Simulation summary

Compound & Space group & Theory & G-modulus [GPa] & Young modulus [GPa] & Poisson's ratio σ & Crystal density [g/cm3] & Inverse volume compressibility [GPa] & Elastic anisotropy (universal index) \\
\hline
Zr₃RhIr₂Ga₃ & P6̄2m, No. 189 & r2SCAN & 61.1 & 164 & 0.34 & 10.5 & 169 & 1.7 \\
SmNiAs & P6̄m2, No. 187 & r2SCAN & 55.7 & 144 & 0.29 & 8.26 & 111 & 0.14 \\
Ag2NiVS4 & P-42m & r2SCAN & 12.8 & 33.8 & 0.32 & 3.97 & 31.3 & 2.0 \\
ScRuAuZn & Pmmm, No. 47 & r2SCAN & 61.3 & 162 & 0.32 & 10.8 & 153 & 0.90 \\